DFT results

1. B-Ta2O5 (C2/c), Rh on Ta's site: r²SCAN with HSE06 band edges (remark: less sure for a partly filled d or f shell; a charge may not be stable; the host's gap is unsure) double donor level (+/2+) above Ev 0.70 eV, double donor level (+/2+) below Ec 4.04 eV
2. isolated neutral Ar–Rb diatomic system, unrestricted formalism, lowest electronic state obtained: scalar-relativistic r²SCAN ⟨S²⟩(R = 1.8 Å) 0.75, ⟨S²⟩(R = 2 Å) 0.75, ⟨S²⟩(R = 2.2 Å) 0.75, ⟨S²⟩(R = 2.4 Å) 0.75, ⟨S²⟩(R = 2.6 Å) 0.75, ⟨S²⟩(R = 2.8 Å) 0.75
3. WOCl₄ on fluorinated α-Al₂O₃(0001) with 15.3 bridging F/nm², molecular adsorption, coverage 0.73 nm⁻²: RPBE-D3//r²SCAN+rVV10 (remark: not checked against measurements) E_slab+ads − E_slab − E_ads,free -0.51 eV
4. hydroxyl-covered monoclinic HfO₂(-111) with OH densities of 2.3 nm⁻² (terminal) and 2.3 nm⁻² (bridging), surface Hf atom (bonded to 6 O, and to Cl of the adsorbate; 1.9 Å below the adsorbate-free surface's top heavy atom) beside intact adsorbed HCl, at a coverage of 0.76/nm²: HSE06 ΔSCF on r²SCAN+rVV10 geometries (remark: its lab check passed, but had no case like this; at best metastable, as a reacted form is lower; less sure for a transition metal in a compound) ΔBE(Hf 4f7/2) vs. the substrate peak 0.24 eV
5. rhodium monosilicide (RhSi) (Pnma), bound O–vacancy pair, with the vacancy on the Si site,, relative to the vacancy-free host, O adjacent to 2 Si and 1 Rh, H₂O as O source and H₂ as by-product, pure Si as reservoir for the removed Si: r²SCAN+rVV10 on rescaled r²SCAN geometries (remark: not checked against measurements) energy of solution ΔE_sol (ZPE not included) 4.05 eV, solution energy including r2SCAN zero-point energy 3.81 eV
6. w-AlN:La with La at 33.3% of cation sites, (0001) film, equibiaxial strain -2%, one SQS realization, cell contents Al₃₂La₁₆N₄₈: r²SCAN+rVV10 (remark: not checked against measurements) lattice constant a 3.310 Å, cell parameter c 5.494 Å
7. MeCHO adsorbed on β-Si3N4(0001) with 6.0 NH2 and 6.0 NH per nm², molecular adsorption, coverage 0.67 nm⁻²: r²SCAN+rVV10 (remark: at best metastable, as a reacted form is lower in r2SCAN+rVV10) Bader charge on the adsorbate (net, positive for electron loss) -0.01 e, E_vac(after adsorption) − E_vac(before adsorption) 0.04 eV
8. hydroxylated monoclinic ZrO₂ (-111) surface with a bridging OH density of 4.5 nm⁻², reaction [C4H8O]H* + Ru(EtCp)2 → [C4H8O]Ru(EtCp)* + EtCpH (Ru(EtCp)2 = bis(ethylcyclopentadienyl)ruthenium) at a full inhibitor layer of butanal (bound by butanal + H* → C4H9O*; 3.0 per nm²), less one molecule per cell,, lateral cell area 1.33 nm², under 10 Pa of gas: transition-state theory on ωB97M-V//r²SCAN+rVV10 (remark: not checked against measurements; an unconfirmed saddle; the separated products may be too high; with estimated vibrations) log₁₀ of the net reaction rate per surface site (s⁻¹) at 150 °C, side reactions ignored -23.4, log₁₀ of the net reaction rate per surface site (s⁻¹) at 250 °C, side reactions ignored -18.9, log₁₀ of the net reaction rate per surface site (s⁻¹) at 350 °C, side reactions ignored -16.1
9. bare Ru(0001) against SiOCH (modelled by methylated amorphous SiO₂ with 2.8 Si-CH₃ and 1.4 OH per nm²), initial uptake of bis(ethylcyclopentadienyl)ruthenium after the inhibitor bis(dimethylamino)dimethylsilane (100 Pa; a full layer wherever it stays), precursor supplied at 10 Pa: transition-state theory on rev-vdW-DF2//r²SCAN+rVV10 (no better than guessing on published processes) (remark: this method missed its lab check on sticking probabilities; first steps on ideal surfaces, not a film's selectivity; one patch of a glass that a learned potential made; the slab may have a lower form; this approach missed its lab check on selectivity; uptake on Ru(0001) is rough; uptake on SiOCH may be too high) log10 of the ratio of the uptake rate on Ru(0001) to that on SiOCH at 150 °C 21.3, log10 of the ratio of the uptake rate on Ru(0001) to that on SiOCH at 250 °C 16.1, log10 of the ratio of the uptake rate on Ru(0001) to that on SiOCH at 350 °C 12.8
10. a-SiO₂ with a surface OH coverage of 4.1 per nm², reaction O-H* + Mo(C6H6)2 → O-Mo(C6H6)(C6H6·H)* at a full inhibitor layer of (dimethylamino)trimethylsilane (bound by SiMe3(NMe2) + H* → SiC3H9* + C2H7N; 2.8 per nm²), A = 1.45 nm² per cell: r²SCAN+rVV10 (remark: a spectator ligand has slipped on or left its metal; one patch of a glass that a learned potential made; the slab has a lower form) H–C distance between the reacting atoms in the transition state 1.46 Å, Mo–O distance between the reacting atoms in the transition state 2.34 Å, O–H distance between the reacting atoms in the transition state 1.41 Å, Mo–C distance between the reacting atoms in the transition state 2.15 Å
11. Br⁻ production by DEA to gas-phase SiBr₄ with SiBr₃ as the neutral fragment: ωB97M-V//ωB97X-D3(BJ) (remark: not checked against measurements) minimum energy thermochemically required for the reaction at 0 K 0.52 eV
12. gaseous AsCl2(SMe), name: dichloro(methanethiolato)arsine: ωB97X-D3(BJ) ZPVE 1.162 eV, lowest harmonic vibrational frequency 71 cm⁻¹, largest harmonic wavenumber 3195 cm⁻¹
13. a shorted capacitor of tetragonal (P4mm) PbTiO3 (001) between SrO-ended SrNbO3(001) electrodes, 17 cation planes thick, ending in TiO2, cubic perovskite SrNbO3 strained to fit the film, abrupt single-domain model: LDA on r²SCAN+rVV10 geometries (remark: not checked against measurements; sensitive to the k-mesh; carriers spilled into the film in r2SCAN+rVV10, so barriers and fields reflect a pinned band edge, not the interface) E⊥ in the film (normal to the film plane, negative if opposing P) -1.7 MV/cm
14. an extra Cu atom in amorphous Ta3N5, charge +2, mean over cells' lowest sites: r2SCAN meta-GGA (remark: a learned potential made the glass) electrons lost by Cu according to Bader charge analysis 0.96 e, total magnetic moment 1 Bohr magnetons
15. wurtzite GaN with 4.17% of the anions replaced by P, no applied stress or strain, modeled with a Ga₄₈P₂N₄₆ cell: DFT-LDA (remark: not checked against measurements) piezoelectrically stiffened longitudinal sound velocity along the c axis 8.04 km/s
16. N₂O on fluorinated rutile TiO₂(110) (5.2 terminal F and 5.2 bridging F per nm²), molecular adsorption, coverage 0.87 nm⁻²: r²SCAN+rVV10 (remark: the surface is metastable, as it has a lower form) smallest interatomic distance between non-bonded adsorbate O and surface Ti atoms 3.72 Å, largest change in N-O bond length on adsorption 0.002 Å, largest change in d(N–N) from the free to the adsorbed molecule -0.002 Å
17. gas-phase dissociation ZrCpBr2 → ZrBr2 + Cp: ωB97M-V//ωB97X-D3(BJ) (remark: not checked against measurements) bond dissociation energy D_0 4.81 eV
18. dipolar dissociation (DD) channel e⁻ + FeH₂(CO) → H⁻ + [FeH(CO)]⁺ + e⁻ (gas phase): r²SCAN-D4//ωB97X-D3(BJ) (remark: not checked against measurements; a ground state's spin is unsure) minimum energy thermochemically required for the reaction at 0 K 9.24 eV
19. aluminium (Al), substitutional vanadium dopant: DFT (PBEsol) (remark: this method missed its lab check) ΔEf at a hydrostatic volume change ΔV/V0 = -1.5% -48 meV, ΔEf at a hydrostatic volume change ΔV/V0 = +1.5% 49 meV, E_f(ε) − E_f(0) for biaxial strain ε = -2% in the (111) plane -79 meV, E_f(ε) − E_f(0) for biaxial strain ε = +2% in the (111) plane 79 meV, formation energy change ΔE_form (uniaxial stress ∥ [100], -1% strain) -9 meV, formation energy change ΔE_form (uniaxial stress ∥ [100], +1% strain) 10 meV
20. gas-phase reaction AlCl(OH)2 → AlCl(OH) + OH: CCSD(T)//PBE0-D3(BJ) (remark: not checked against measurements) BDE at 298 K 536.4 kJ/mol
21. La/Cl co-substituted anatase TiO₂ with 1 La on the Ti sublattice and 1 Cl on the O sublattice per 8 f.u., Cm symmetry, lowest in energy of the configurations tested, zero-stress cell, axes as in ideal anatase (a ≤ b), single domain at constant strain and 0 K: DFT (PBEsol) (remark: the same calculation in r2SCAN+rVV10 missed its lab check; the anatase cell is partly reconstructed; its symmetry isn't settled) dielectric constant along a between fields of ±1 MV/cm 35.1, a-axis polarisation induced by a field of 1 MV/cm 3.02 μC/cm², dielectric energy density under a field of 1 MV/cm applied along a 1.50 J/cm³
22. zinc(II) oxide (ZnO), S incorporated on the O sublattice neighboring a Zn vacancy defect, charge -2, atom: O with 3 Zn at 1.88 to 1.89 Å, 2.3 Å from the defect: PBEsol ΔSCF on r²SCAN geometries (remark: such values missed their lab check) ΔEB(O 1s) relative to the perfect crystal -1.77 eV
23. Sc-terminated ScSi(010) slab with Br substituted at one Sc site 2.6 Å below the surface, axes c < a < b, Br relaxes off the site: rev-vdW-DF2 (remark: this method missed its lab check on pure metals; run without spin, though it may be magnetic) Br-for-Sc substitutional energy with μ(Br) = E(HBr, gas) − ½E(H₂, gas) and μ(Sc) = E(solid Sc) per atom 3.58 eV
24. isolated neutral Y–Tc diatomic system, unrestricted formalism, lowest electronic state obtained: scalar-relativistic LDA (remark: unlike r2SCAN's) twice the total spin projection (2S_z) at 0.4 Å 2
25. Ru(0001) with 4.0×10¹⁴ F/cm² on its terrace, etch step *RuO + *F → RuOF(g) (the Ru is an adatom, and takes F from the terrace), surface area of 1.01 nm² per cell: rev-vdW-DF2//r²SCAN+rVV10 (remark: not checked against measurements; a structure isn't fully relaxed) reaction energy to the adsorbed product in its most stable configuration found -0.57 eV
26. iridium (Ir) (Fm-3m), free-standing (100) slab, 0.77 nm thick,, 4 layers of atoms, upper face decorated with ordered hydrogen adatoms (6.7 nm⁻²), J ∥ [011], T = 300 K: PBEsol + non-self-consistent spin-orbit coupling on rescaled r²SCAN geometries (remark: not checked against measurements) G_ball/W (ΔEF = -0.2 eV) 13.6 G₀/nm, G_ball/W (ΔEF = -0.1 eV) 14.6 G₀/nm, G_ball/W (ΔEF = +0.1 eV) 13.8 G₀/nm, G_ball/W (ΔEF = +0.2 eV) 13.1 G₀/nm
27. molybdenum (Mo) (Im-3m), atomic Cl adsorbate on the (110)-oriented surface, step-site Cl bonded to 2 edge plus 1 terrace Mo neighbors, non-reconstructed (5 4 -1) slab, steps ∥ [1-11], 11.5 Å terraces, 8.1 Å of step per adsorbate: DFT (PBEsol) Δz above the unrelaxed step-edge atoms 1.78 Å, lateral offset from the unrelaxed step edge toward the lower terrace -0.74 Å, shortest chlorine-molybdenum distance 2.46 Å
28. w-Al₀.₆₇Sc₀.₃₃N:Y with Y at 8.33% of cation sites, fully relaxed Al₂₈Sc₁₆Y₄N₄₈ supercell, one special quasi-random structure: r²SCAN+rVV10 mean Al charge state from Bader partitioning, positive for electron loss 2.49 e, mean Sc charge state from Bader partitioning, positive for electron loss 1.88 e, mean Y charge state from Bader partitioning, positive for electron loss 1.96 e, mean N charge state from Bader partitioning, positive for electron loss -2.24 e
29. MeOH adsorbed on a free monolayer of MoS2, molecular adsorption, coverage 0.72 nm⁻²: rev-vdW-DF2//r²SCAN+rVV10 (remark: not checked against measurements) E_slab+ads − E_slab − E_ads,free -0.22 eV
30. initial complex formed between Si₂H₆ and SiH₂ in the gas phase en route to the insertion product Si₃H₈, spin multiplicity 1: ωB97X-D3(BJ) ΔS(298 K, 1 bar) relative to separated reactants -129.5 J/(mol K), net Hirshfeld charge on the first reactant moiety 0.10 e
31. ferroelectric lithium metatantalate (R3c), Zn in an interstitial position, μi = μi(pure element) for every species: r²SCAN with HSE06 band edges (remark: a lower state may be missing; the guest may have taken a host atom's site; not checked against measurements) ΔHf (EF = E_VBM + Eg/2) -0.94 eV, favoured charge state with the Fermi energy at the middle of the band gap 2 e
32. adsorbed AlF₂I on Al-terminated Al₃Ti(110): rev-vdW-DF2 shortest interfacial Al–Ti bond, adsorbate Al to surface Ti 2.72 Å, shortest Al(adsorbate)–Al(surface) bond length 2.80 Å, shortest interfacial F–Al bond, adsorbate F to surface Al 1.91 Å, aluminum–fluorine bond length in the adsorbate 1.84 Å, aluminum–iodine bond length in the adsorbate 2.56 Å